Simulation summary

formula & space group & case & theory & remark & result \\
\hline
hexafluorobutadiene adsorbed on a free sheet of graphene & - & adsorbed without dissociation, 0.77/nm² & r2SCAN+rVV10 & not checked against measurements & adsorption energy, negative when adsorption is favourable -0.49 eV \\
I atom transfer from adsorbed AlF2I to the Al-terminated Al3Ti(110) surface, leaving AlF2* & - & - & optB88-vdW//rev-vdW-DF2 & this method puts whole depositions too far uphill & reaction energy with each species adsorbed separately 0.26 eV \\
θ-CuAl2 & I4/mcm & Ag on Al's site & PBEsol & not checked against measurements & lowest eigenvalue of the elastic dipole tensor (positive for lattice expansion) -1.7 eV; second-largest principal component of the elastic dipole tensor (positive if the defect expands the lattice) 0.7 eV; highest principal component of the elastic dipole tensor, P_max (positive for expansion of the host) 2.9 eV \\
wurtzite Ga0.75Sc0.25N with Gd on 4.17% of the cation sites & - & stress-free, one quasi-random Ga34Sc12Gd2N48 cell, single domain & r2SCAN+rVV10 & not checked against measurements & elastic stiffness C11 285 GPa; elastic stiffness C12 141 GPa; elastic stiffness C13 121 GPa; elastic stiffness C33 248 GPa; elastic stiffness C44 76 GPa \\
CN/NbSi2(10-12) adlayer system with Si termination & - & lateral cell area: 1.53 nm² & r2SCAN+rVV10//rev-vdW-DF2 & not checked against measurements & adlayer formation energy per adsorbate at 0.7 nm⁻², from CH4(g), NH3(g) and H2(g) 2.22 eV; adlayer formation energy per adsorbate at 2.6 nm⁻², from CH4(g), NH3(g) and H2(g) 2.21 eV; adlayer formation energy per adsorbate at 3.9 nm⁻², from CH4(g), NH3(g) and H2(g) 2.24 eV; adlayer formation energy per adsorbate at 5.2 nm⁻², from CH4(g), NH3(g) and H2(g) 2.35 eV; adlayer formation energy per adsorbate at 6.5 nm⁻², from CH4(g), NH3(g) and H2(g) 2.48 eV \\
cubic aluminum (Al) & Fm-3m, no. 225 & pure shear stress on the (111) plane in the [-1-12] direction & PBEsol & past the first instability in r2SCAN & shear force per unit deformed area at 17.5% shear strain 4.98 GPa; shear force per unit deformed area at 21% shear strain 5.29 GPa; shear force per unit deformed area at 22.7% shear strain 5.30 GPa; shear force per unit deformed area at 24.5% shear strain 5.28 GPa; shear force per unit deformed area at 28% shear strain 5.06 GPa \\
Cl⁻ formation from gaseous ZrH3Cl by electron-induced ion-pair dissociation, leaving ZrH3⁺ & - & - & B2GP-PLYP-D3(BJ)//ωB97X-D3(BJ) & not checked against measurements & thermochemical threshold at 0 K 9.24 eV \\
gas-phase dipolar dissociation e⁻ + ZnO → Zn⁺ + O⁻ + e⁻ & - & - & PBE0-D3(BJ)//ωB97X-D3(BJ) & not checked against measurements; the neutral has a lower form & thermochemical threshold at 0 K 9.13 eV \\
amorphous InGaZnO4 with 6.9 OH groups/nm² & - & C atom (bonded to 3 H and N; one of 6 alike) of intact adsorbed SiH(NMe2)3, at a coverage of 0.86/nm² & r2SCAN on r2SCAN+rVV10 geometries & one small patch, and a learned potential made the glass; the surface is metastable, as it has a lower form; at best metastable, as a reacted form is lower & ground-state q_Bader(C) 0.28 e; final-state partial charge on C from Bader analysis, including the charge of the core hole -0.77 e; number of electrons gained by the adsorbate on core-hole formation from Bader analysis, which overestimates the charge transfer 0.11; initial-state C 1s CLS range over like atoms (max − min) 0.74 eV \\
bilayer of PtSSe (S-Pt-Se from the bottom) on H-MoTe2 with its upper layer shifted 1/6 of the cell's long diagonal from AbA AbC stacking & - & sites lettered from the bottom, anions in capitals, strained to a common lattice, AbA BcA is at 1/3 & r2SCAN+rVV10 & not checked against measurements & energy with respect to AbA BcA stacking 75.14 meV per unit cell; interlayer spacing d (between the facing atomic planes) 3.626 Å; dipole potential step (upper vacuum relative to lower vacuum) 488.8 mV \\
gas-phase dissociation InMe(nBu)⁻ → In(nBu)⁻ + CH3 & - & - & ωB97M-V//ωB97X-D3(BJ) & not checked against measurements & dissociation energy at 0 K 2.27 eV \\
the product complex of the gas-phase protolysis Al(CH3CH(CH3)O)(CH3)2 + HCOOH → Al(HCOO)(CH3)2 + CH3CH(CH3)OH & - & singlet & ωB97X-D3(BJ) & - & Al-O bond length (bond that breaks during the reaction) 1.91 Å; Al-O Mayer bond order (bond broken by the reaction) 0.59; H-O bond length (bond that breaks during the reaction) 2.46 Å; H-O Mayer bond order (bond broken by the reaction) 0.00; d(Al–O) for the bond formed by the reaction 1.84 Å; bond order (Mayer) of the Al–O bond formed on going from reactants to products 0.74 \\
Pt-site Fe in free-standing 1T-PtSe2 single layer & - & - & dielectric-dependent range-separated hybrid r2SCAN & such values missed their lab check & (+/0) level relative to the valence band maximum 0.30 eV; (+/0) level's depth below the conduction band minimum 2.17 eV; defect level ε(+1/0) with respect to the vacuum level -6.14 eV; (0/-) level relative to the valence band maximum 1.54 eV; (0/-) level's depth below the conduction band minimum 0.93 eV; defect level ε(0/-1) with respect to the vacuum level -4.90 eV \\
cubic cobalt disilicide (CoSi2) & Fm-3m, no. 225 & free-standing (110) nanofilm (thickness 1.13 nm), 6 ML, T = 300 K, I ∥ [1-10] & r²SCAN & not checked against measurements & G_ball/W 9.45 G₀/nm; specific ballistic conductance Gb/A 0.649 ×10¹⁵ S/m²; ballistic conductance per unit area normalised by its bulk value 0.813; conductivity normalised by its bulk value at the same constant τ 0.631 \\
the reaction CH3* → CH2* + H* on Si-terminated tetragonal MoSi2(112) & - & - & harmonic transition-state theory on optB88-vdW//rev-vdW-DF2 & the same calculation in rev-vdW-DF2 missed its lab check on barriers; the surface itself rearranges & log10 of the forward rate coefficient in s⁻¹ at 200 °C -3.0; log10 of the forward rate coefficient in s⁻¹ at 300 °C -0.4; log10 of the forward rate coefficient in s⁻¹ at 400 °C 1.5; log10 of the reverse rate constant in s⁻¹ at 300 °C, per site at unit coverages 3.7 \\
cubic AuCu3 & Pm-3m, no. 221 & coherent twin boundary with (111) as the twin plane, stretched by 3% perpendicular to the plane, with the work term for that constant stress included & RPBE on r2SCAN geometries & not checked against measurements & fault energy per unit area 11.6 mJ/m² \\
clean W(110) & - & reaction MoCl5 → MoCl4* + Cl* at a full inhibitor layer of 1-hexene (bound by BuCHCH2 → C6H11* + ½ H2; 3.4 per nm²), less one molecule per cell,, slab cell with a surface area of 1.48 nm² & optB88-vdW//r2SCAN+rVV10 & not checked against measurements; the inhibitors move aside, over an unknown barrier & E(adsorbed products) − E(separated reactants) -2.54 eV \\
gas-phase reaction InH2I → InH + HI & - & - & transition-state theory on ωB97M(2)//PBE0-D3(BJ) & not checked against measurements & log10 of the high-pressure-limit unimolecular rate constant k∞ in s⁻¹ at 200 °C -6.9; log10 of the high-pressure-limit unimolecular rate constant k∞ in s⁻¹ at 300 °C -3.3; log10 of the high-pressure-limit unimolecular rate constant k∞ in s⁻¹ at 400 °C -0.8 \\
inward migration of atomic hydrogen at the (110) surface of rhodium & - & 1.6 × 10¹⁴ H atoms/cm², from the preferred adsorption site to the preferred site up to 2.15 Å below the surface, tunneling not included & r2SCAN+rVV10 + harmonic transition-state theory on rescaled rev-vdW-DF2 geometries and vibrations & - & decimal logarithm of the rate constant k in reciprocal seconds at 200 °C 4.6; decimal logarithm of the rate constant k in reciprocal seconds at 300 °C 6.0; decimal logarithm of the rate constant k in reciprocal seconds at 400 °C 7.0 \\
amorphous HfO2 with 6.7 OH/nm² & - & tetrakis(dimethylamido)hafnium adsorbed on a full inhibitor layer of chlorotrimethylsilane (bound by SiMe3Cl + H* → SiC3H9* + HCl; 2.5 per nm²), 1.19 nm² supercell, gas pressure 10 Pa & transition-state theory on r2SCAN+rVV10 & not checked against measurements; one patch of a glass that a learned potential made; with estimated vibrations & log10 of the equilibrium fractional coverage of the molecular (non-dissociated) precursor state at 250 °C, ignoring its reactions -7.4 \\
CH3C(CH)OH surface species on a RuAl(100) slab with aluminum termination & - & - & RPBE//rev-vdW-DF2 & the same calculation in rev-vdW-DF2 missed its lab check; some starts fell apart, so it may be short-lived & E_f [CH4(g)/H2O(g)/H2(g) reference] 3.51 eV \\
O vacancy with added SH near the a-HfO2/a-In2O3 interface & - & in the amorphous In2O3, 0.6 Å away from interface 1 & r²SCAN & one site in one model; a lower structure may be missing; the passivant doesn't stay bonded at the defect; includes a wider rearrangement of the stack; not checked against measurements & passivation reaction energy (negative if exothermic) exchanging atoms with orthorhombic S8 and H2 molecules (Fermi level at mid-gap of amorphous In2O3) -1.27 eV; reaction energy for passivating the defect with H2S and liberating 1/2 H2, Fermi level at the middle of the amorphous In2O3 band gap (exothermic negative) -0.99 eV \\
MFM capacitor at V = 0 (film: Pca21 Hf0.5Zr0.5O2 (001), both electrodes: RuO2 (100) with O termination) & - & 8 cation planes thick, ordered alloy, rutile RuO2 strained to fit the film, abrupt single-domain model, polarization counted from cubic fluorite, polarized from bottom to top, with one O moved from the film's outermost layer into the electrode at the bottom interface, one per 79 Å², neutral cell, planes counted from the interface that the polarization points away from & r2SCAN+rVV10 & not checked against measurements; the film became distorted at an interface & out-of-plane polar cation–anion displacement δz in cation plane 2 0.21 Å; out-of-plane polar cation–anion displacement δz in cation plane 3 0.23 Å; out-of-plane polar cation–anion displacement δz in cation plane 4 0.23 Å; out-of-plane polar cation–anion displacement δz in cation plane 5 0.23 Å; out-of-plane polar cation–anion displacement δz in cation plane 6 0.23 Å; out-of-plane polar cation–anion displacement δz in cation plane 7 0.22 Å \\
wurtzite AlN with Hf on 8.33% of the cation sites and C on 8.33% of the anion sites & - & zero stress, one Al44Hf4C4N44 special quasirandom structure (SQS) & HSE06 & not checked against measurements & unit-cell dimension a 3.176 Å; cell length c 4.939 Å \\